a free-standing (001) film of 6 cation layers cut from monoclinic (P21/c) Hf0.5Zr0.5O2, Hf and Zr in alternate planes, 2×1 cell, bare, doped with 1 Ge for Hf per 53 Å² cell, dopants in the second cation layer at the face with the lower vacuum level before doping by LDA on r2SCAN+rVV10 geometries (remark: not checked against measurements) → solution energy (rutile GeO$_{2}$ consumed, monoclinic HfO$_{2}$ formed) 0.632 eV per Ge, change with doping in E$_{vac}$(high) − E$_{vac}$(low), with high and low denoting the faces as ranked before doping -0.11 eV